Simulation summary

* one Mo atom adsorbed on two Nb monolayers grown pseudomorphically on W(110): r2SCAN+rVV10 (remark: the added element's arrangement is assumed) nearest-neighbour distance to Nb at the preferred adsorption site 2.43 angstrom, h$_{ad}$ at the global-minimum site (zero at the clean surface's outermost atom) 1.71 angstrom, Bader charge at the preferred adsorption site -0.43 e, Hirshfeld spin moment (absolute value) of the adsorbed atom at its global-minimum adsorption site 0.00 μ_B